Within HSE06, Au2GaSn2 (Cmc21) (-2.4% uniaxial strain along [010]) is found to have a volume of 24.1 Å³/atom.
XeC₂O₄F₂ (C2/m, #12) (under 0.5 GPa) was studied in rVV10, where its volume equals 16.2 Å³/atom.